Simulation summary

transition-state theory on RPBE//r2SCAN+rVV10 run on H-terminated Si(001)-(2×1) under +3.0% in-plane strain, reaction PH3(g) + H* → PH2* + H2(g) (exchange with a surface group; the two bonds swap partners) at a surface Si atom, 2.51 nm² supercell (remark: not checked against measurements) finished: log10 of the rate of crossing the barrier in s⁻¹ (from the gas at 1 Torr, per free site, 400 °C) = -14.1, log10 of the rate of crossing the barrier in s⁻¹ (from the gas at 1 Torr, per free site, 600 °C) = -10.1, log10 of the rate of crossing the barrier in s⁻¹ (from the gas at 1 Torr, per free site, 800 °C) = -7.5, log10 of the rate of crossing the barrier in s⁻¹ (from the gas at 1 Torr, per free site, 1000 °C) = -5.8
r²SCAN run on interstitial F at the NiAl(110)/Ta-terminated WC-type TaN(0001) interface, Γ = 1/1.51 atoms/nm², 13:20 interface supercell, twisted by 16.1°, TaN lattice strained 1.5% and -0.6% (remark: this method missed its lab check; an idealized interface, with no sites tried inside the TaN; the host has moments that may be an artifact; the conductor would break within itself first) finished: Rice-Wang change in the work of separation per solute atom (negative if embrittling) (solute on the NiAl fracture surface) = -2.35 eV, change in the work of separation per area (solute on the NiAl fracture surface) = -0.25 J/m²